[ωB97M-V//ωB97X-D3(BJ)] Cd⁺ + Br dissociation channel of isolated CdBr⁺ (remark: not checked against measurements): reaction energy for dissociation at 0 K = 1.94 eV